{"formula": "SiHI(ads) → SiI(ads) + H(ads) on hexagonal MoSi2(10-11) (Si termination)", "xc": "r2SCAN+rVV10//rev-vdW-DF2", "remark": "the same calculation in rev-vdW-DF2 missed its lab check; the surface itself rearranges; no saddle was found on the path", "E_max(proposed path) − E(adsorbed reactant) [eV]": 0.13}
{"formula": "bond scission of adsorbed Al(C2H5)2(CH3O) that gives Al(C2H5)(CH3O)* and C2H5* on the Al-terminated (110) surface of Al3Ta", "xc": "RPBE//rev-vdW-DF2", "remark": "an earlier saddle may be higher; no saddle, and the path may rise further; the top lies below the separated reactants or products", "E_max(proposed path) − E(adsorbed reactant) [eV]": -0.10, "highest energy on the proposed pathway, relative to the vapour-phase reactant [eV]": -0.94}
{"formula": "process Mo(NH)Cl4(a) → Mo(HCl)NCl3(a) on a β-Mo2N(001) slab terminated by Mo/N", "xc": "RPBE//rev-vdW-DF2", "remark": "no saddle was found on the path; the top lies below the separated reactants or products", "E_max(proposed path) − E(adsorbed reactant) [eV]": 1.13}
{"formula": "reaction AlH(N(CH3)2)* → Al(N(CH3)2)* + H* on Al-terminated γ-TiAl(110)", "xc": "optB88-vdW//rev-vdW-DF2", "remark": "the same calculation in rev-vdW-DF2 missed its lab check; no saddle, as the path falls straight to the products", "E_max(proposed path) − E(adsorbed reactant) [eV]": 0.30}
{"formula": "reaction Al(C2H5)(EtCp)* → Al(EtCp)* + C2H5* on Al/Ir-terminated IrAl(110)", "xc": "optB88-vdW//rev-vdW-DF2", "remark": "the same calculation in rev-vdW-DF2 missed its lab check; a much lower path may exist; no saddle was found on the path", "E_max(proposed path) − E(adsorbed reactant) [eV]": 0.91}
{"formula": "the reaction SiF2CH3* → SiFCH3* + F* on Si-terminated tetragonal WSi2(112)", "xc": "RPBE//rev-vdW-DF2", "remark": "no saddle, as the path falls straight to the products", "E_max(proposed path) − E(adsorbed reactant) [eV]": 0.58}
{"formula": "the reaction Al(CH3)I* → AlI* + CH3* on Mo(110)", "xc": "RPBE//rev-vdW-DF2", "remark": "an adsorbate has partly split; a pose with a barely broken bond is lower; no saddle, as the path falls straight to the products", "E_max(proposed path) − E(adsorbed reactant) [eV]": 1.15}
{"formula": "reaction Al(C2H5)2(EtCp)* → Al(C2H5)2* + (EtCp)* on Al-terminated RuAl(100)", "xc": "r2SCAN+rVV10//rev-vdW-DF2", "remark": "the same calculation in rev-vdW-DF2 missed its lab check; no saddle, and the path may rise further", "E_max(proposed path) − E(adsorbed reactant) [eV]": 0.16, "highest energy on the proposed pathway, relative to the vapour-phase reactant [eV]": -1.56}
{"formula": "elementary step *O3 → *O2 + *O on Ir(111) in the presence of 1.2 adsorbed MeCp per nm²", "case": "1.61 nm² cell", "xc": "optB88-vdW//rev-vdW-DF2", "remark": "the same calculation in rev-vdW-DF2 missed its lab check on clean surfaces' barriers; an adsorbed state may be short-lived; it may split as it lands; no saddle, as the path falls straight to the products; the top lies below the separated reactants or products", "E_max(proposed path) − E(adsorbed reactant) [eV]": -0.03}
{"formula": "CHCOH* → COH* + CH* on Rh(111)", "xc": "r2SCAN+rVV10//rev-vdW-DF2", "remark": "the same calculation in rev-vdW-DF2 missed its lab check; no saddle, as the path falls straight to the products; the slab's lower magnetic state isn't used", "E_max(proposed path) − E(adsorbed reactant) [eV]": 0.40, "highest energy on the proposed pathway, relative to the vapour-phase reactant [eV]": -3.42}
{"formula": "Al(CH3)Cl2* → AlCl2* + CH3* on Ru(0001)", "xc": "rev-vdW-DF2", "remark": "this method missed its lab check; a bond is so stretched that an adsorbate may be little more than its pieces; no saddle, as the path falls straight to the products", "E_max(proposed path) − E(adsorbed reactant) [eV]": 0.23}
{"formula": "the reaction SiHF3* → SiF3* + H* on Si-terminated TaSi2(10-12)", "xc": "optB88-vdW//rev-vdW-DF2", "remark": "the same calculation in rev-vdW-DF2 missed its lab check; no saddle, as the path falls straight to the products", "E_max(proposed path) − E(adsorbed reactant) [eV]": 0.13, "highest energy on the proposed pathway, relative to the vapour-phase reactant [eV]": -0.17}
{"formula": "reaction Al(CH3CH(CH2)CH3)3* → Al(CH3CH(CH2)CH3)2* + CH3CH(CH2)CH3* on Al-terminated θ-CuAl2(001) precovered with 1.6 CH3CH(CH2)CH3 per nm²", "case": "1.83 nm² cell", "xc": "RPBE//rev-vdW-DF2", "remark": "the layer rearranges into a lower form than its reference; an adsorbed state may be short-lived; it may split as it lands; counts from the reactant's rearranged layer; the top may be too high, as its layer is in a higher form than the reactant's; no saddle, as the path falls straight to the products; the reactant is unbound in this method, so this means little", "E_max(proposed path) − E(adsorbed reactant) [eV]": 0.42}
{"formula": "SiH3SiHSiH3* → SiH3SiH* + SiH3* on Co/Si-terminated CoSi2(110)", "xc": "r2SCAN+rVV10//rev-vdW-DF2", "remark": "the same calculation in rev-vdW-DF2 missed its lab check; an adsorbate has partly split; the barrier may be far too high, as the path may not begin at the reactant's lowest pose; no saddle, as the path falls straight to the products", "E_max(proposed path) − E(adsorbed reactant) [eV]": 0.87}
{"formula": "the reaction AlH2(CH3)* → AlH2* + CH3* on Al/Co-terminated CoAl(110)", "xc": "RPBE//rev-vdW-DF2", "remark": "no saddle, as the path falls straight to the products", "E_max(proposed path) − E(adsorbed reactant) [eV]": 1.35, "highest energy on the proposed pathway, relative to the vapour-phase reactant [eV]": -1.75}
{"formula": "elementary step Ni(CH3CH(CH3)NCHCNCH(CH3)CH3)_ad → Ni_ad + CH3CH(CH3)NCHCNCH(CH3)CH3_ad on silicon-terminated NiSi2(111)", "xc": "RPBE//rev-vdW-DF2", "remark": "no saddle, as the path falls straight to the products", "E_max(proposed path) − E(adsorbed reactant) [eV]": 0.81}